Simulation summary

Sn1 Zr2 in P6<sub>3</sub>/mmc, Hf<sub>Zr</sub> (11-fold site), substitution level 1/24
functional: HSE
energy of substitution: 0.32 eV

Al5 Ru1 Sc1 in P4/mmm, Au<sub>Ru</sub>, substitution level 1/4
functional: r²SCAN
cell length a: 4.222 angstrom
c-axis length: 6.730 angstrom
average distance from the dopant site to its 8 nearest neighbors: 2.588 angstrom
ΔV<sub>atom</sub>/V<sub>atom</sub>: 1.181 %

Cd3Hg3S5Se in P1, Ga substituting for Hg (site 1 of 3), 1 in 9
functional: vdW-DF-cx
remark: doubtful: it includes the strain energy of another functional's geometry
energy of substitution: -0.45 eV

Cs2 Mg1 Pb1 in Cmcm, neutral V<sub>Pb</sub>, 32-atom simulation cell
functional: GGA-PBEsol
remark: doubtful
net spin magnetization integrated over the cell: 0.208 μ_B
largest local spin magnetic moment μ<sub>spin</sub>: 0.011 μ_B

FeCo5Ga6 in Immm, (001) surface, 12.0 Å film
functional: GGA-PBEsol
density of electronic states g(E) within roughly 0.2 eV on either side of the Fermi level: 0.771 states/eV per atom

Sc2ZrS in C2/m
functional: r²SCAN
cell volume per atom: 21.5 Å³/atom

Ba6 Ge3 Si1 Sn2 Zn6 in P-62m
functional: AM05
remark: doubtful: it includes the strain energy of another functional's geometry
ΔH<sub>f</sub>: -0.46 eV/atom

Al3 Co1 Ni2 Ru2 in R3m, neutral V<sub>Co</sub>, 32-atom simulation cell
functional: PBEsol+DMFT
largest lasting magnetic moment of any d shell in the paramagnetic regime: 1.742 μ_B
maximum equal-time d-shell moment: 1.957 μ_B